Calculated properties

crystal & system & method & remark & result \\
\hline
amorphous SiO$_2$ film surface with an areal OH density of 4.1/nm² & reaction OH* + AcOH → OAc* + H2O (AcOH = acetic acid), surface cell area 1.45 nm² & r²SCAN+rVV10 & one patch of a glass that a learned potential made; the slab has a lower form & product-state length of the newly formed Si–O bond 1.66 Å \\
low-density amorphous structure of InGaZnO$_4$ at 5.24 grams per cubic centimetre & Ga atom (bonded to 4 O at 1.80 to 1.90 Å), non-defective cell, melt-quench realization 3 & DFT-r2SCAN & such values missed their lab check; a learned potential made the glass & ⁷¹Ga quadrupole coupling C_Q (eQV_zz/h) 19.3 MHz; electric field gradient asymmetry parameter 0.65 \\